{"compound": "LuIn2AlO6", "space_group": "R3", "method": "SevenNet-l3i5 (machine-learned potential)", "volume [Å³ per atom]": 12.0}